Calculated properties

## trigonal TiMo5N6 (No. 164), on the lattice of Hf5TiN6
PBE results
calculated bandgap energy: 0.00 eV

## monoclinic manganese metavanadate (No. 12)
PBE results
remark: doubtful
calculated bandgap energy: 0.67 eV

## rutile titanium dioxide
GW (G0W0 from PBE) results
calculated bandgap energy: 3.10 eV
experimental value: band gap 3.0 eV (rutile, bulk)

## monoclinic hafnium silicate (No. 3)
HSE06@PBE results
calculated bandgap energy: 6.33 eV
experimental value: HfSiO4 (amorphous): band gap 6.0 eV

## monoclinic Zn4CdMgO6 (No. 10), +1.6% biaxial strain in the (001) plane, other dimensions held
PBE results
calculated bandgap energy: 0.57 eV

## rhombohedral SnCdS3 (No. 160), -3% uniaxial strain along [1-100]
LDA results
calculated bandgap energy: 0.00 eV

## orthorhombic NbHf2TaSi4 (No. 47)
PW91 results
calculated bandgap energy: 0.00 eV

## cubic strontium hafnate, at 9 GPa
PBE0@PBE results
calculated bandgap energy: 6.31 eV
experimental value: SrHfO3 (cubic perovskite, Pm-3m) at ambient pressure: band gap 6.1 eV

## trigonal AlGaSb2 (No. 156)
PW91 results
remark: doubtful: the gap is so narrow that the bands may be crossed or inverted
calculated bandgap energy: 0.07 eV

## orthorhombic Ge4S3Se (No. 44)
PBE0@PBE results
calculated bandgap energy: 1.35 eV

## monoclinic NbTa2CN2 (No. 6)
PBE results
calculated bandgap energy: 0.00 eV

## macedonite (lead titanate), -1% biaxial strain in the (001) plane
GW (G0W0 from PBE) results
calculated bandgap energy: 3.57 eV